## 2-atom tantalum cluster on an unsupported MoS₂ monolayer with one out of 16 upper-layer S atoms missing, non-reacted adsorption configuration
r²SCAN+rVV10 results
remark: this method missed its lab check; only one of the forms has an atom in the vacancy; rests on an intact structure that is metastable against reacting with the surface; the flat form isn't level
energy of the heaped or upright form less the flat-lying form: 4.35 eV

## cluster of 4 Re atoms on a WSe₂ monolayer, non-reacted adsorption configuration
HSE06+D3(BJ)//r²SCAN+rVV10 results
remark: the same calculation in r2SCAN+rVV10 missed its lab check
energy of the heaped or upright form less the flat-lying form: -0.13 eV

## 4-atom Ta nanocluster on the CH₃-capped Si(111) surface, one CH₃ per top Si atom, non-reacted adsorption configuration
HSE06+D3(BJ)//r²SCAN+rVV10 results
remark: the same calculation in r2SCAN+rVV10 missed its lab check; may include a change of the surface itself; rests on an intact structure that is metastable against reacting with the surface
energy of the heaped or upright form less the flat-lying form: -1.01 eV

## Ta_2 cluster adsorbed on the α-cristobalite SiO₂(101) surface at a coverage of 4.9 single silanols/nm², non-reacted adsorption configuration
r²SCAN+rVV10 results
remark: this method missed its lab check; may include a change of the surface itself; rests on an intact structure that is metastable against reacting with the surface
energy of the heaped or upright form less the flat-lying form: 0.59 eV

## a 5-atom Sn cluster on hydroxylated α-Al2O3(0001), with 15.3 bridging OH per nm², unreacted with the surface
DFT-PBEsol results
remark: the same calculation in r2SCAN+rVV10 missed its lab check; may include a change of the surface itself; the flat form isn't level
energy of the heaped or upright form less the flat-lying form: -0.69 eV

## W_5 cluster on the clean TiN(100) surface, non-reacted adsorption configuration
RPBE results
remark: the same calculation in r2SCAN+rVV10 missed its lab check; the program warned about an electronic state
energy of the heaped or upright form less the flat-lying form: -0.99 eV

## Al cluster with 6 atoms on Pt(111), non-reacted adsorption configuration
DFT-PBEsol results
remark: the same calculation in r2SCAN+rVV10 missed its lab check; rests on an intact structure that is metastable against reacting with the surface
energy of the heaped or upright form less the flat-lying form: 1.73 eV

## W_4 cluster on the clean ZrN(100) surface, non-reacted adsorption configuration
RPBE results
remark: the same calculation in r2SCAN+rVV10 missed its lab check; the program warned about an electronic state
energy of the heaped or upright form less the flat-lying form: 1.49 eV

## 2-atom Cu cluster on bare Si0.5Ge0.5(100), with buckled dimers (p(2×2)), non-reacted adsorption configuration
HSE06+D3(BJ)//r²SCAN+rVV10 results
remark: the same calculation in r2SCAN+rVV10 missed its lab check; an atom lies within the surface; the program warned about an electronic state
energy of the heaped or upright form less the flat-lying form: 0.10 eV

## Ni_6/1T-HfS₂ (monolayer), non-reacted adsorption configuration
DFT-PBEsol results
remark: the same calculation in r2SCAN+rVV10 missed its lab check; a larger cell may hold a lower, longer shape; rests on an intact structure that is metastable against reacting with the surface; the flat form isn't level
energy of the heaped or upright form less the flat-lying form: 1.02 eV

## a 3-atom Pd cluster on W(110), unreacted with the surface
DFT-PBEsol results
remark: the same calculation in r2SCAN+rVV10 missed its lab check
energy of the heaped or upright form less the flat-lying form: 2.73 eV

## Al_3/1T-PtSe₂ (monolayer), non-reacted adsorption configuration
r²SCAN+rVV10 results
remark: this method missed its lab check; rests on an intact structure that is metastable against reacting with the surface; the flat form isn't level
energy of the heaped or upright form less the flat-lying form: -0.05 eV

## Al_4 cluster on the clean InP(110) surface, non-reacted adsorption configuration
r²SCAN+rVV10 results
remark: this method missed its lab check; may include a change of the surface itself; rests on an intact structure that is metastable against reacting with the surface; the heaped form may be barely stable, or a saddle; the flat form isn't level
energy of the heaped or upright form less the flat-lying form: 1.08 eV

## Ag cluster with 4 atoms on Al(111), non-reacted adsorption configuration
r²SCAN+rVV10 results
remark: this method missed its lab check
energy of the heaped or upright form less the flat-lying form: 0.56 eV

## cluster of 4 Ir atoms on a MoSe₂ monolayer, non-reacted adsorption configuration
HSE06+D3(BJ)//r²SCAN+rVV10 results
remark: the same calculation in r2SCAN+rVV10 missed its lab check; the program warned about an electronic state
energy of the heaped or upright form less the flat-lying form: -1.06 eV

## Mo_6 cluster on the clean TiC(100) surface, non-reacted adsorption configuration
RPBE results
remark: the same calculation in r2SCAN+rVV10 missed its lab check
energy of the heaped or upright form less the flat-lying form: 1.25 eV